When Be on Si's site in 4H-SiC (P63mc) (4H polytype, charge 0, spin 1, on the hexagonal site of Si, about Cs symmetry, nucleus: C with 3 Si at 1.87 Å and 1 Be at 2.07 Å, with the most spin, mean of 2 alike) is calculated with DD-PBE0 on HSE06 geometries, the isotropic ¹³C hyperfine coupling constant is 22.8 MHz, the ¹³C anisotropic hyperfine parameter b (A∥ = a + 2b) is 17.7 MHz and the N↑ − N↓ in the atom's Voronoi cell is 0.392 electrons.
When an O(C)-O(C) pair in diamond (carbon) (charge -1, spin 1/2, about Cs symmetry, nucleus: C with 3 C at 1.48 to 1.49 Å, with the most spin) is calculated with DD-PBE0 on HSE06 geometries, the isotropic ¹³C hyperfine coupling constant is 170 MHz, the ¹³C anisotropic hyperfine parameter b (A∥ = a + 2b) is 70.2 MHz and the N↑ − N↓ in the atom's Voronoi cell is 0.593 electrons.